DFT results

O_3≡Si• defect near the SiO2/Si(001) interface (model 4), 3.3 Å into the amorphous SiO2 from interface 1, total charge 0, reaction: Si• + H2O → Si-OH + H
functional: r²SCAN+rVV10 + transition-state theory with a kT/h prefactor
remark: one path at one site in one model; the bonds that change differ from those named; a higher saddle may be missing; only one step of a longer route, starting from an intermediate; not checked against measurements
log10 kr (s⁻¹, ZPE-corrected, T = 125 °C): 5.3
log10 kr (s⁻¹, ZPE-corrected, T = 400 °C): 8.6